We ran r2SCAN on Zr7TaSi8 in Cm and found that its mean bond length between the Ta site and its 7 nearest neighbours is 2.735 Å.